Calculated properties

With r²SCAN+rVV10 shifted to the HSE06 gap, we obtain for C₁₈H₁₆ in P2₁/c a theoretical maximum power conversion efficiency of a 0.5 μm thick solar cell from direct absorption of 10.0 %.
Calculations on C₁₁H₁₁ClO₃ in P2₁ with r²SCAN+rVV10 shifted to the HSE06 gap yield a theoretical maximum power conversion efficiency of a 0.5 μm thick solar cell from direct absorption of 2.4 %.
Calculations on SrAg2FeF8 in P2/m with r²SCAN+U shifted to the HSE06 gap yield a theoretical maximum power conversion efficiency of a 0.5 μm thick solar cell from direct absorption of 24.4 %.